Crystal	Symmetry	System	Theory	Remark	Result
MgIn2PbCl6	No. 146	-	DD-RSH-CAM	-	calculated band gap 4.93 eV
YNi2In	No. 194	-	WC	-	density of states within about 0.2 eV of the Fermi level 0.694 states/eV per atom
BSiPN4	No. 146	biaxially strained by +1.5% in the (10-10) plane	HSE06 hybrid DFT	-	calculated smallest direct gap 5.951 eV
In2Ga4PAs5	Pmm2	-	DFT (PBEsol)	-	volume 23.9 Å³ per atom
CdGaSbTe	No. 160	-	evGW0@r2SCAN	-	calculated smallest direct gap 0.830 eV
stannite-type Cu2CdSnSe4	-	biaxially strained by -3.6% in the (100) plane	BLYP	-	energy relative to the unstrained cell 12.59 meV/atom; mean in-plane stress, positive in tension -2.082 GPa
BeZnGe2Sb3P	No. 1	-	GW (G₀W₀@r2SCAN)	-	calculated band gap 0.74 eV
MnRe3Ga4Si4	No. 107	uniaxial [110] strain of -1.5%	r2SCAN meta-GGA	-	lattice constant a 4.444 Å; lattice constant c 16.04 Å; density 10.54 g/cm³; mean distance to the nearest neighbour 2.524 Å; shortest distance from Ga to its first shell of neighbours 2.582 Å; longest distance from Ga to its first shell of neighbours 3.173 Å
Y4ZnGa3	No. 123	-	HSE06 hybrid DFT	-	calculated band gap 0.00 eV
Ru2ZnAl3	Cmmm	-	HSE06 hybrid DFT	-	density of states within about 0.2 eV of the Fermi level 0.277 states/eV per atom
PbTiO3	No. 11	+3% (100) biaxial strain, out-of-plane dimension fixed	r2SCAN-L	-	calculated smallest direct gap 3.223 eV
Ru2Ir	No. 187	-	DFT (PBEsol)	-	density of states within about 0.2 eV of the Fermi level 0.798 states/eV per atom
Ag5Sn2	No. 123	-	DFT (PBEsol)	-	bulk modulus 87 GPa
GaAl3BP5	R3m	-2% biaxial strain in the (0001) plane	r2SCAN meta-GGA	-	lowest optical phonon at the zone centre (negative if imaginary) 69.70 cm⁻¹; mean electronic relative permittivity 8.341; long-wavelength refractive index (mean over directions) 2.888
SrLaPt2P2	No. 164	-	vdW-DF-cx	-	density of states within about 0.2 eV of the Fermi level 0.219 states/eV per atom
ZrTiAg	No. 129	-	HSE06 hybrid DFT	-	calculated band gap 0.00 eV
CsPbGaCl6	No. 149	-	r2SCAN meta-GGA	-	lattice constant a 7.015 Å; lattice constant c 7.467 Å; density 3.248 g/cm³; mean distance to the nearest neighbour 2.566 Å
AgAlSe2	No. 156	uniaxial [1-100] strain of +1.5%	CHGNet 0.3.0 (machine-learned potential)	doubtful: this method may have relaxed the cell to another structure than the given one	energy relative to the unstrained cell -20.99 meV/atom; uniaxial stress, positive in tension -1.442 GPa
NaLaSnO4	No. 129	-	GW (G₀W₀@r2SCAN)	-	calculated band gap 4.15 eV
BaCF	No. 12	-	PET-MAD-S 1.6 (machine-learned potential)	-	bulk modulus 48 GPa
NaLi4NBr2	No. 166	-	MACE-MPA-0 (machine-learned potential)	-	elastic constant C44 24.25 GPa; Poisson's ratio (Hill average) 0.222; longitudinal speed of sound in a polycrystal 4.958 km/s; transverse speed of sound in a polycrystal 2.963 km/s; elastic Debye temperature 382.2 K
Sr2Zn2Al	Immm	-	SCAN+rVV10	-	density of states within about 0.2 eV of the Fermi level 0.554 states/eV per atom
inverse Heusler Mn2RuSn	-	-	DFT (PBEsol)	-	calculated band gap 0.00 eV
SrCaMgAsP	No. 36	-	DFT (PBEsol)	-	formation energy -1.09 eV per atom